DFT results

1. clean monoclinic HfO2(001), ordered monolayer of the carboxylic acid C11H5F17O2 (R-COOH → RCOO* + H*, R = 1H,1H,2H,2H-perfluorodecyl, H* on a surface anion), Γ = 2.53 molecules nm⁻², 2/cell: r2SCAN+rVV10 on rev-vdW-DF2 geometries (remark: not checked against measurements; includes a rearrangement of the surface) grafting energy per molecule from the vapour onto the ungrafted surface (favourable when negative) -3.78 eV